PET-OMat-S (machine-learned potential) predicts that Ir4 Mn1 Nb5 [P4/mmm] (remark: doubtful: the cell is unstable against strain in DFT) has an incompressibility of 237 GPa.